- Cl substituting for Si at the coincidence interface of Si-terminated CoSi2(111) with Ru(0001), substituting on the most compressed Si site, one solute atom per 0.86 nm², matched at 7:13 surface cells, rotated by 5.2°, Ru strained by 2% and 2%: r²SCAN (remark: not checked against measurements; an idealized interface, with no sites tried inside the Ru) impurity segregation energy with respect to a substitutional lattice site in bulk CoSi2 (negative if bound) 0.30 eV
- Cu_Co at the Σ3 (112)[1-10] STGB in fluorite-structured CoSi2, one solute atom per 1.04 nm²: GGA-PBEsol (remark: not checked against measurements) solute segregation energy to the energetically preferred site from a substitutional site in bulk CoSi2 (negative if bound) -0.22 eV